At the rev-vdW-DF2 level, MoCl<sub>4</sub> on Si-terminated Mo<sub>3</sub>Si(110) with 7.4 preadsorbed CH<sub>3</sub> per nm² (1.35 nm² cell) (remark: the layer has a lower arrangement that the search missed) shows a longest molybdenum-chlorine bond length in the adsorbate of 2.25 angstrom.